DFT results

| Crystal | Space group | System | Functional | Remark | Result |
|---|---|---|---|---|---|
| marcasite-type RuP2 | - | neutral P vacancy, supercell of 24 atoms | r²SCAN | - | mean outward shift of the defect site's first shell of neighbours 0.177 Å; largest shift of a host atom 0.337 Å |
| SnCSi14 | No. 111 | neutral Si vacancy (site 5 of 5), supercell of 32 atoms | GGA-PBEsol | - | mean outward shift of the defect site's first shell of neighbours -0.332 Å; largest shift of a host atom 0.450 Å |
| ordered Hf0.5Ti0.5Si2 | No. 11 | neutral Hf vacancy, supercell of 24 atoms | GGA-PBEsol | - | mean outward shift of the defect site's first shell of neighbours -0.114 Å; largest shift of a host atom 0.184 Å |
| ordered Cs0.75Rb0.25F | No. 221 | neutral F vacancy (next to 4 Cs and 2 Rb), supercell of 32 atoms | r²SCAN | - | mean outward shift of the defect site's first shell of neighbours 0.113 Å; largest shift of a host atom 0.173 Å |
| 2H-PbI2 | - | neutral Pb vacancy, biaxial ε∥ = -0.75% on (0001), 27 atoms/cell | PBE+D3(BJ) | - | mean outward shift of the defect site's first shell of neighbours -0.047 Å; largest shift of a host atom 0.126 Å |
| Si7C | No. 8 | neutral antisite C on the Si sublattice (site 3 of 7), supercell of 32 atoms | GGA-PBEsol | doubtful: the result may have an error that comes from the set-up or the analysis | mean outward shift of the defect site's first shell of neighbours -0.303 Å |
| Hf3InN4 | No. 221 | neutral antisite In on the Hf sublattice, supercell of 64 atoms | GGA-PBEsol | - | mean outward shift of the defect site's first shell of neighbours 0.025 Å; largest shift of a host atom 0.086 Å |
| ZrNbCN | R3m | neutral N-on-C antisite, 28-atom cell | r²SCAN | - | mean outward shift of the defect site's first shell of neighbours 0.028 Å; largest shift of a host atom 0.054 Å |